| compound | symmetry | system | theory | min. optical phonon freq. at Γ (imag. as negative) [cm-1] |
|---|---|---|---|---|
| rhombohedral ordered Hg0.4Zn0.6S0.4Te0.6 | R3m | sheared by +3% between the [1-100] and [11-20] axes | DFT (r2SCAN) | 17.13 |
| tetragonal ordered ZnS0.5Se0.5 | I-42d | +1% biaxial strain in (110), no Poisson relaxation | DFT (r2SCAN) | 80.74 |